Simulation summary

| crystal | case | method | mean bond length ⟨d(Nb–S)⟩ [angstrom] | shortest intermolecular carbon–hydrogen contact distance [angstrom] | shortest intermolecular sulfur–carbon contact distance [angstrom] | shortest intermolecular sulfur–hydrogen contact distance [angstrom] |
|---|---|---|---|---|---|---|
| solid Nb(C8H9S)5 (C8H9S has SMILES Cc1cccc(C)c1[S-]) | molecular crystal, space group P-1, 2 formula units per primitive cell | rev-vdW-DF2 | 2.401 | 2.50 | 3.36 | 2.81 |